Computed values

An O atom (neighbours Ga at 1.94 Å (which has 4 O), Zn at 2.01 Å (4 O), Zn at 2.04 Å (4 O), Ga at 2.14 Å (4 O); 2.61 Å from the defect) at an O vacancy (charge 0; the missing O was bonded to 3 Ga; nearest metals Ga at 1.6 Å, Ga at 1.7 Å, Ga at 2.4 Å, Zn at 3.0 Å and Zn at 3.4 Å) in gallium zinc oxide (amorphous, 1 Ga per 1 Zn) (1 eV broadening, energy scale calibrated to ZnO's measured peak) was studied in r2SCAN with half a core hole (remark: such values missed their lab check; a learned potential made the glass), where its O K-edge onset energy (σ = 0.25 Mb) equals 532.23 eV, its intensity-weighted mean energy of the O K-edge absorption (528–548 eV) equals 538.91 eV, its O K-edge XANES peak energy (peak 1 of 2) equals 534.2 eV and its energy of the 2nd of 2 peaks in the O K-edge XANES equals 543.2 eV.
An O atom (of a hydroxyl; neighbours Zn at 2.01 Å (which has 4 O), In at 2.28 Å (6 O), In at 2.30 Å (5 O); H at 0.987 Å; 0.99 Å from the defect) at interstitial H (charge +1; as a hydroxyl; nearest metals Zn at 2.4 Å, In at 2.6 Å, In at 2.7 Å, Zn at 2.9 Å and Zn at 3.0 Å) in amorphous InGaZnO4 (cooled at 3 K/ps) (1 eV broadening, energy scale calibrated to ZnO's measured peak) was studied in LAK with a full core hole on r2SCAN geometries (remark: such values missed their lab check; a learned potential made the glass), where its O K-edge onset energy (σ = 0.25 Mb) equals 533.52 eV, its intensity-weighted mean energy of the O K-edge absorption (528–548 eV) equals 539.15 eV, its O K-edge XANES peak energy (peak 1 of 3) equals 535.2 eV, its energy of the 2nd of 3 peaks in the O K-edge XANES equals 538.3 eV and its hν at O K-edge XAS peak 3 of 3 equals 545.5 eV.
An O atom (neighbours Ga at 1.97 Å (which has 4 O), Zn at 1.97 Å (4 O), Zn at 2.10 Å (4 O), Zn at 2.11 Å (4 O); 3.89 Å from the defect) at an O vacancy (charge 0; the missing O was bonded to 3 Ga; nearest metals Ga at 1.6 Å, Ga at 1.7 Å, Zn at 3.4 Å, Zn at 3.4 Å and Ga at 3.5 Å) in amorphous Ga-Zn oxide (Ga:Zn = 2:1) (1 eV broadening, energy scale calibrated to ZnO's measured peak) was studied in LAK with a full core hole on r2SCAN geometries (remark: such values missed their lab check; a learned potential made the glass; includes a lasting rearrangement of the glass), where its O K-edge onset energy (σ = 0.25 Mb) equals 532.37 eV, its intensity-weighted mean energy of the O K-edge absorption (528–548 eV) equals 538.34 eV, its O K-edge XANES peak energy (peak 1 of 3) equals 534.0 eV, its energy of the 2nd of 3 peaks in the O K-edge XANES equals 540.0 eV and its hν at O K-edge XAS peak 3 of 3 equals 545.5 eV.
Within r2SCAN with half a core hole, an O atom (neighbours Ga at 1.84 Å (which has 4 O), Ga at 1.95 Å (5 O), Ga at 2.06 Å (5 O); 3.13 Å from the defect) at an O vacancy (charge 0; the missing O was bonded to 1 In, 1 Ga and 1 Zn; nearest metals Ga at 1.5 Å, In at 1.6 Å, Zn at 2.2 Å, Ga at 3.3 Å and Ga at 3.6 Å) in amorphous In-Ga-Zn oxide (In:Ga:Zn = 1:4:1) (1 eV broadening, energy scale calibrated to ZnO's measured peak) (remark: such values missed their lab check; a learned potential made the glass) is found to have an O K-edge onset energy (σ = 0.25 Mb) of 532.38 eV, an intensity-weighted mean energy of the O K-edge absorption (528–548 eV) of 538.96 eV, an O K-edge XANES peak energy (peak 1 of 3) of 534.9 eV, an energy of the 2nd of 3 peaks in the O K-edge XANES of 537.3 eV and a hν at O K-edge XAS peak 3 of 3 of 540.7 eV.
Within LAK with a full core hole on r2SCAN geometries, the O atom (of those within 4 Å) whose 1s level changes most at an O vacancy (charge +2) in amorphous Ga-Zn oxide (Ga:Zn = 5:1) (remark: such values missed their lab check; a learned potential made the glass; some sites include a lasting rearrangement of the glass) is found to have an average O K-edge XAS onset for the 5 atoms with 3 Ga and 1 Zn nearest neighbors (σ$_{abs}$ = 0.25 Mb, 1 eV broadening, calibrated against the measured peak of ZnO) of 532.57 eV, an O K-edge NEXAFS centroid position (528 to 548 eV, broadened by 1 eV, energy axis calibrated on the experimental ZnO peak, mean of 35 absorbing sites) of 538.61 eV, a centre of gravity of the oxygen K-edge X-ray absorption from 528 to 548 eV, with 1 eV broadening and the energy scale set by the measured ZnO peak, smallest of 35 site values of 538.19 eV, a centre of gravity of the oxygen K-edge X-ray absorption from 528 to 548 eV, with 1 eV broadening and the energy scale set by the measured ZnO peak, largest of 35 site values of 539.18 eV, a site-to-site variation (1σ) in the O K-edge XAS centroid energy across 35 sites of 0.26 eV and an E$_{centroid}$ (O K-edge XAS, 528–548 eV, 1 eV broadening, calibrated to expt. ZnO peak, avg. of the 6 sites bonded to 2 Ga + 1 Zn) of 538.57 eV.
An O atom (neighbours Ga at 1.86 Å (which has 4 O), Ga at 1.92 Å (5 O), In at 2.12 Å (5 O); 3.59 Å from the defect) at an O vacancy (charge 0; the missing O was bonded to 1 In and 2 Ga; nearest metals Ga at 1.5 Å, In at 1.8 Å, Ga at 2.3 Å, Ga at 3.2 Å and Ga at 3.4 Å) in indium gallium oxide (amorphous, 1 In per 5 Ga) (1 eV broadening, energy scale calibrated to ZnO's measured peak) was studied in r2SCAN with half a core hole (remark: such values missed their lab check; a learned potential made the glass), where its O K-edge onset energy (σ = 0.25 Mb) equals 532.30 eV, its intensity-weighted mean energy of the O K-edge absorption (528–548 eV) equals 539.03 eV, its O K-edge XANES peak energy (peak 1 of 2) equals 537.5 eV and its energy of the 2nd of 2 peaks in the O K-edge XANES equals 539.2 eV.